* Mn2FeCr3O8 (R-3m), (01-12) surface: r²SCAN+U (remark: may be polar) surface formation energy 1.6 J/m2